First-principles data

formula, symmetry, system, functional, remark, principal ²⁷Al hyperfine coupling of smallest magnitude [MHz], intermediate-magnitude principal value of the ²⁷Al hyperfine tensor [MHz], principal ²⁷Al hyperfine coupling of largest magnitude [MHz]
alpha-Al2O3, R-3c, "Mg on Al's site next to a vacancy of O, charge 0, spin 1/2, about C1 symmetry, nucleus: Al with 5 O at 1.84 to 1.96 Å, with the most spin", hybrid DFT (HSE06), the isotropic part lacks core polarization, 181, 181, 230
wurtzite AlN, P63mc, "P on Al's site, charge +1, spin 1/2, about Cs symmetry, nucleus: Al with 4 N at 1.87 to 1.93 Å, 3.18 Å from the atom with the most spin", hybrid DFT (HSE06), this charge is never the stable one; the isotropic part lacks core polarization, 68.2, 68.5, 80.6